DFT results

rubidium potassium gold oxide (Rb2KAuO2) in #58
functional: r2SCAN+rVV10
distance to the next valence band: 0.00 eV

magnesium tin bromide (MgSn2Br6) in #12
functional: r2SCAN+rVV10
distance to the next valence band: 0.01 eV

barium zinc selenide (Ba2ZnSe3) in #62
functional: r2SCAN+rVV10
distance to the next valence band: 0.00 eV

Tl5SbO5 in Cmc21
functional: DFT (r2SCAN)
distance to the next valence band: 0.00 eV

potassium silver oxide (K3AgO2) in #72
functional: DFT (r2SCAN)
distance to the next valence band: 0.00 eV

half-Heusler TiNiGe in #216
functional: DFT (r2SCAN)
distance to the next valence band: 0.00 eV

lead bismuth fluoride (PbBiF5) in #1
functional: DFT (r2SCAN)
distance to the next valence band: 0.70 eV

barium magnesium phosphide (Ba2MgP2) in #36
functional: r2SCAN+rVV10
distance to the next valence band: 0.14 eV

calcium cadmium fluoride (Ca4CdF10) in #166
functional: DFT (r2SCAN)
distance to the next valence band: 0.07 eV

Ag6MgS4 in P42/nmc
functional: DFT (r2SCAN)
distance to the next valence band: 0.15 eV

rubidium scandium chloride (RbScCl4) in #60
functional: r2SCAN+rVV10
distance to the next valence band: 0.00 eV

rubidium cadmium titanium sulfide (Rb2CdTiS4) in #59
functional: r2SCAN+rVV10
distance to the next valence band: 0.14 eV

sodium lithium titanium sulfide (Na2Li2TiS4) in #121
functional: DFT (r2SCAN)
distance to the next valence band: 0.00 eV

SrBiO2Br in #63
functional: DFT (r2SCAN)
distance to the next valence band: 0.45 eV

K2PrCl5 in Pnma
functional: r2SCAN+rVV10
distance to the next valence band: 0.00 eV

lanthanum phosphide (LaP5) in #11
functional: DFT (r2SCAN)
distance to the next valence band: 0.31 eV